1. cubic scandium trialuminide (space group Pm-3m, cubic), point defect Pd_Sc, chemical-potential range limited by precipitation of the pure elements or by vacancies forming spontaneously, without other compounds as competing phases: RPBE on r2SCAN geometries (remark: not checked against measurements) solution energy (Al-rich, Pd from bulk Pd) -0.74 eV, solution energy (Sc-rich, Pd from bulk Pd) 1.00 eV
2. the reaction CN* → C* + N* on Ni/Si-terminated NiSi(111): rev-vdW-DF2 (remark: this method missed its lab check) activation barrier from the adsorbed reactant 1.30 eV
3. antipolar orthorhombic (Pbca) HfO2 with Al on 6.25% of the cation sites and compensating vacancies on 1.56% of the O sites, with the dopants filling adjacent cation planes in turn, normal to the polar phase's b axis, Hf30Al2O63 cell at its equilibrium lattice parameters: DFT-PBEsol (remark: not checked against measurements) shortest edge of the pseudocubic cell 4.983 Å, middle edge of the pseudocubic cell 5.019 Å, longest edge of the pseudocubic cell 5.194 Å
4. bare Cu(111) slab, tetrakis(dimethylamido)hafnium adsorbed on a full inhibitor layer of pyrrole (bound by pyrrole → C4H4N* + ½ H2; 4.0 per nm²), 1.48 nm² supercell: transition-state theory on rev-vdW-DF2//r2SCAN+rVV10 (remark: not checked against measurements; with estimated vibrations) Arrhenius activation energy of molecular desorption (250 °C) 0.63 eV, log10 of the rate constant of molecular desorption in s⁻¹ (150 °C) 11.5, log10 of the rate constant of molecular desorption in s⁻¹ (250 °C) 13.0
5. aqueous cleavage of the Si-N bond of SiCl(OH)2-NHSiH3 (a cluster model of nitride with leftover Cl) by acid hydrolysis with H3O⁺, associative attack at 1 molar etchant, with 3 more water molecules included explicitly: PBE0-D3(BJ)/SMD//B3LYP-D4 (remark: this method missed its lab check; the change with temperature is unreliable; ωB97M-V's Si-N barriers are far below those from measured etch rates) log10 of the Eyring rate per bond in s⁻¹ (80 °C, 1 mol/L of etchant) 2.7, log10 of the Eyring rate per bond in s⁻¹ (160 °C, 1 mol/L of etchant) 2.8
6. an intermediate of the gas-phase reaction Ru(C2H5)Cp(CO)2 + B(OH)(OSiH3)2 → Ru(OB(OSiH3)2)Cp(CO)2 + C2H6, singlet, whose only reacting bonds are the old Ru-C and the new H-C; second reactant: a molecular model of boron's hydroxyl; surface modeled: silica: r2SCAN-D4//ωB97X-D3(BJ) (remark: not checked against measurements) enthalpy at 298 K relative to the separated reactants 152.6 kJ/mol
7. alpha-GeSe (space group Pnma), H on Se's site, with the pure elements as reservoirs: rev-vdW-DF2 with HSE06 band edges (remark: not checked against measurements) formation energy with Fermi level in mid gap 2.08 eV, most stable charge with Fermi level in mid gap 1 e
8. 3C-SiC (F-43m) with P on 1.56% of the C sites (7.6×10²⁰ cm⁻³), periodic array of neutral dopants, at the undoped r2SCAN lattice, no spin-orbit coupling: DFT (r2SCAN) (remark: not checked against measurements) band velocity relative to the undoped band's (corrected for the array's band folding, at the Fermi surface) 1, spectral weight kept by the unfolded band (at the Fermi surface) 95 %, share of the band on P (at the Fermi surface) 1.9 %, share of the band on the replaced atom before doping (at the Fermi surface) 0.4 %